| crystal | space group | system | theory | remark | defect formation energy [eV] |
|---|---|---|---|---|---|
| Ca2AsI | R-3m | neutral Ca vacancy, 28-atom cell, from the pure elements | SevenNet-l3i5 (machine-learned potential) | - | 3.42 |
| VPbO₃Cl | Pnma | neutral native Pb interstitial, 48 atoms per supercell, pure elements as reference | HSE06 | - | 1.26 |
| Hf4ZrS6Se4 | P3m1 | neutral Zr-on-Hf antisite (site 2 of 4), 45-atom cell, from the pure elements | r²SCAN+D3(BJ) | - | 0.01 |
| Mn₃CrMo₂ | R-3m | neutral Mo-on-Mn antisite defect, 24 atoms per supercell, pure elements as reference | HSE06 | doubtful: it includes the strain energy of another functional's geometry | -1.27 |
| Pt₆Sr₂BP | R-3m | neutral native P interstitial, 30 atoms per supercell, pure elements as reference | PBEsol | - | 0.68 |
| AlZn₃Cu₄Ca₂ | P-4m2 | neutral Cu-on-Zn antisite defect (5-fold site), 30 atoms per supercell, pure elements as reference | r2SCAN | - | 0.41 |
| RbH4VO2F4 | C2/c | neutral H vacancy (site 2 of 2), 24-atom cell, from the pure elements | PBEsol | - | 0.72 |
| Zn₄S₃Te | P-4m2 | neutral O at an interstitial site, 32 atoms per supercell, pure elements as reference | optB86b-vdW | doubtful: it includes the strain energy of another functional's geometry | -0.60 |
| In4PAs3 | Pm | neutral P-on-As antisite (site 3 of 3), 32-atom cell, from the pure elements | HSE06 | doubtful: it includes the strain energy of another functional's geometry | 0.06 |
| Pd₁₄VMg | P4/mmm | neutral Pd monovacancy (site 5 of 5), 32 atoms per supercell, pure elements as reference | r2SCAN | - | 1.40 |
| Pb₃Zr₅As | P6₃/mcm | neutral Pb-on-Zr antisite defect (7-fold site), 36 atoms per supercell, pure elements as reference | r²SCAN+rVV10 | - | 3.14 |
| GaFeMn₆N₂ | Fm-3m | neutral Ga monovacancy, 40 atoms per supercell, pure elements as reference | PET-OMat-S (machine-learned potential) | - | 2.06 |
| Ir₄La₂AsP₃ | P-4m2 | neutral Ir monovacancy (site 3 of 3), 30 atoms per supercell, pure elements as reference | PBEsol | - | 1.25 |
| Al₃Cu₂Sr | Cmcm | neutral Al monovacancy (7-fold site), 24 atoms per supercell, pure elements as reference | HSE06 | doubtful: it includes the strain energy of another functional's geometry | 1.81 |
| RhCr₂N | P-6m2 | neutral N-on-Cr antisite defect, 36 atoms per supercell, pure elements as reference | HSE06 | doubtful: it includes the strain energy of another functional's geometry | 2.27 |
| IrFr₄O₄ | C2/m | neutral O monovacancy, 36 atoms per supercell, pure elements as reference | mBEEF | not the ground state; doubtful: it includes the strain energy of another functional's geometry | 3.87 |